Computed values

We ran PET-MAD-S 1.6 (machine-learned potential) on the (11-20) surface of PbCdS2 [R-3m] (4.0 Å film) and found that its surface energy is 0.2 J/m2.

We ran DFT (PBEsol) on a Cd-on-Ga substitution (Cd_Ga) in luzonite-type Al₀.₂₅Ga₀.₇₅As (1-in-12 replacement) and found that its substitution energy is 1.1 eV.

When CaH4CdO4 [P2/m] is calculated with DFT (LDA) (remark: doubtful: it includes the strain energy of another functional's geometry), the formation energy is -1.7 eV/atom.

When the (112̄0) surface plane of PtSTe [P3m1] (7.7 Å thick) is calculated with PBE+rVV10L, the work function is 5.1 eV.